Computed values

Formula & Space group & Method & R(450 nm) [%] & R(550 nm) [%] & R(633 nm) [%] & R(650 nm) [%] \\
\hline
Ta$_{6}$Mo$_{2}$Os & C2/m & r2SCAN & 56 & 55 & 57 & 57 \\
Y$_{6}$TeSe$_{2}$S$_{3}$ & C2/m & r2SCAN & 28 & 53 & 62 & 63 \\
Ca2SbAs2 & P4/mbm & r²SCAN+rVV10 & 51 & 48 & 42 & 43 \\
CuAl2-type iron distannide & - & r2SCAN & 68 & 62 & 63 & 62 \\
NbAuGa & P2$_{1}$/m & r2SCAN & 51 & 53 & 54 & 54 \\
BaLaAu$_{2}$Zn$_{2}$ & P-3m1 & r2SCAN & 57 & 61 & 73 & 72 \\
Al$_{2}$Cu$_{9}$Nd & I4$_{1}$/amd & r2SCAN & 56 & 60 & 73 & 75 \\
CaLaPd2Al4 & Amm2 & r2SCAN & 55 & 53 & 52 & 52 \\
NbPd$_{3}$Al$_{2}$ & P4/mmm & r2SCAN & 44 & 45 & 60 & 61 \\
Ca$_{3}$Zn$_{2}$Si$_{3}$ & Cmcm & r2SCAN & 48 & 47 & 45 & 44 \\
Zr$_{3}$NiRhAuAl$_{3}$ & P-6 & r2SCAN & 49 & 57 & 55 & 57 \\
Mg2Al & Cmcm & r2SCAN & 88 & 86 & 86 & 87 \\